According to RPBE, Co(0001) with Ir in a quarter of its top layer (remark: the added element's arrangement is assumed) has a d-band centre of top-layer Co relative to the Fermi level of -1.43 eV and a d-band centre of top-layer Ir relative to the Fermi level of -2.10 eV.